{"compound": "TaPbSe2", "space_group": "P-6m2", "system": "-3% [11-20] uniaxial strain", "method": "LDA", "mean ε_trans [%]": 0.574}
{"compound": "Ga2CS", "space_group": "R3m", "system": "+1% [0001] uniaxial strain", "method": "PBE", "mean ε_trans [%]": -0.096}
{"compound": "Hf2Si2PI", "space_group": "P4mm", "system": "+2% uniaxial strain along [001]", "method": "PBEsol", "mean ε_trans [%]": -0.318}
{"compound": "KNO3", "space_group": "R3m", "system": "+2% [1-100] uniaxial strain", "method": "PBE", "mean ε_trans [%]": -0.735}
{"compound": "Mg3CdZn2O6", "space_group": "P3m1", "system": "-1% [11-20] uniaxial strain", "method": "PBE", "mean ε_trans [%]": 0.337}
{"compound": "GeSi2", "space_group": "P3m1", "system": "-1% uniaxial strain along [0001]", "method": "PBEsol", "mean ε_trans [%]": 0.175}
{"compound": "ordered HgSe0.25Te0.75", "space_group": "R3m", "system": "-0.5% [0001] uniaxial strain", "method": "PBE", "mean ε_trans [%]": 0.142}
{"compound": "FeCoPtNi", "space_group": "Pmmm", "system": "+1.6% [001] uniaxial strain", "method": "PBEsol", "remark": "doubtful", "mean ε_trans [%]": -0.539}
{"compound": "1T-PtSe2", "space_group": "P-3m1", "system": "-3% [1-100] uniaxial strain", "method": "PBE+D3(BJ)", "mean ε_trans [%]": 1.274}
{"compound": "In5GaSe5S", "space_group": "P3m1", "system": "+1.5% [1-100] uniaxial strain", "method": "PBE+D3(BJ)", "mean ε_trans [%]": -0.425}
{"compound": "ordered Sn0.5Ge0.5O2", "space_group": "I-4m2", "system": "+1.2% [001] uniaxial strain", "method": "PBE", "mean ε_trans [%]": -0.409}
{"compound": "ordered Ga1.5Al0.5O3", "space_group": "R3", "system": "-1.2% [1-100] uniaxial strain", "method": "PBEsol", "mean ε_trans [%]": 0.362}
{"compound": "Ru4Ir", "space_group": "P-3m1", "system": "-1.5% [0001] uniaxial strain", "method": "PBE", "mean ε_trans [%]": 0.355}
{"compound": "AgAl", "space_group": "R-3m", "system": "+2.4% uniaxial strain along [0001]", "method": "PBE", "mean ε_trans [%]": -0.697}
{"compound": "Sr3Nb2TiO9", "space_group": "P-3m1", "system": "+1.5% uniaxial strain along [0001]", "method": "PBEsol", "mean ε_trans [%]": -0.469}
{"compound": "ordered ZnSe0.5Te0.5", "space_group": "P-4m2", "system": "-1% [110] uniaxial strain", "method": "PBE", "mean ε_trans [%]": 0.358}
{"compound": "Ta3AlC2 MAX phase", "system": "-1% [0001] uniaxial strain", "method": "r2SCAN", "mean ε_trans [%]": 0.241}
{"compound": "ordered Si0.5Ge0.25Sn0.25", "space_group": "R3m", "system": "+1.6% [1-100] uniaxial strain", "method": "r2SCAN", "mean ε_trans [%]": -0.307}
{"compound": "LuZn3PAs2", "space_group": "P-6m2", "system": "-1% [0001] uniaxial strain", "method": "LDA", "mean ε_trans [%]": 0.105}
{"compound": "Co3Pd5Ni2", "space_group": "P3m1", "system": "-1.5% [11-20] uniaxial strain", "method": "PBE", "mean ε_trans [%]": 0.472}
{"compound": "Sn2PtS5Se", "space_group": "P3m1", "system": "+0.5% uniaxial strain along [0001]", "method": "PBE+D3(BJ)", "mean ε_trans [%]": -0.055}
{"compound": "GeBi4Te7", "space_group": "P-3m1", "system": "-1% uniaxial strain along [0001]", "method": "rev-vdW-DF2", "mean ε_trans [%]": 0.263}
{"compound": "ordered MoS1.5Se0.5", "space_group": "P3m1", "system": "+1.2% [11-20] uniaxial strain", "method": "PBE+D3(BJ)", "mean ε_trans [%]": -0.221}
{"compound": "ordered Sc0.6Al0.4N", "space_group": "R-3m", "system": "-0.75% [11-20] uniaxial strain", "method": "PBE", "mean ε_trans [%]": 0.170}